Simulation summary

## triclinic C18H13ClN2O in P-1
r2SCAN+rVV10 shifted to the HSE06 gap results
lowest photon energy with direct absorption coefficient α_dir ≥ 10 μm⁻¹: 2.80 eV

## AlPS4 in P-42c
r2SCAN+rVV10 and r2SCAN results
polaron effective mass m_p* (holes): 1.8 m₀

## R-3m SrZrN2(10-14) on I-42d CuPN2(110)
r2SCAN+rVV10 with HSE06 band edges results
remark: this method missed its lab check
valence band offset of the film with respect to the substrate: 0.54 eV
conduction band offset of the film with respect to the substrate: -1.60 eV

## trigonal Cs3BaHg2Cl9 in P-3m1
r2SCAN+rVV10 results
Hg NQCC (absolute value): 6.10 MHz
highest nuclear quadrupole resonance frequency of mercury: 3.05 MHz

## orthorhombic ScMgZn6 in Amm2
DFT-r2SCAN results
universal anisotropy index (5G_V/G_R + K_V/K_R − 6): 21

## orthorhombic RuIr3O8 in Immm
DFT-r2SCAN results
Weiss temperature: 43 K

## tetragonal MnPt2Au in I4/mmm
DFT-r2SCAN results
V_zz(Pt): 4.76 ×10²¹ V/m²
(V_xx − V_yy)/V_zz at the Pt site: 0.00

## monoclinic AuSnGeTe3 in P21/m, 197Au Mössbauer parameters
r2SCAN+rVV10 results
Mössbauer quadrupole splitting of gold: -2.93 mm/s
V_zz(Au): -24.6 ×10²¹ V/m²
(V_xx − V_yy)/V_zz at the Au site: 0.88

## hexagonal FeNi6Zn2 in P-62m
r2SCAN+SOC results
orbital moment of Fe for c-axis magnetisation: 0.049 Bohr magnetons
orbital magnetic moment of iron with spins along the a axis: 0.054 Bohr magnetons

## Pt(100)–Bi2Te3 monolayer interface
r2SCAN+rVV10 with HSE06 band edges results
remark: the sheet didn't stay whole; this method failed a lab check: a barrier's change between two contacts, against spectra
n-type barrier height: -0.653 eV
p-type barrier height: 1.091 eV

## bismite (Bi2O3), Vac_Bi, site 4e at 0.02 0.18 0.36
DFT-HSE06 results
(0/−3) level relative to the valence band maximum: 0.91 eV
(0/−3) level's depth below the conduction band minimum: 2.46 eV

## tetragonal Cu2ZnMnTe4 in I-42m
r2SCAN+SOC results
orbital moment of Mn for c-axis magnetisation: 0.039 Bohr magnetons
orbital moment of Te for c-axis magnetisation: 0.026 Bohr magnetons
orbital magnetic moment of manganese with spins along the a axis: 0.038 Bohr magnetons
orbital magnetic moment of tellurium with spins along the a axis: 0.024 Bohr magnetons